| compound | space group | functional | result |
|---|---|---|---|
| orthorhombic CsCdAlF6 | Imma, No. 74 | r²SCAN + spin-orbit coupling | r2SCAN band gap with spin-orbit coupling 5.45 eV |
| 1T-VSe2 | P-3m1 | r²SCAN+rVV10 | ε_2 at 0.5 eV excluding the intraband (Drude) term 17; ε_2 at 0.75 eV excluding the intraband (Drude) term 14; ε_2 at 1 eV excluding the intraband (Drude) term 15; ε_2 at 1.25 eV excluding the intraband (Drude) term 23; ε_2 at 1.5 eV excluding the intraband (Drude) term 15; ε_2 at 2 eV excluding the intraband (Drude) term 15 |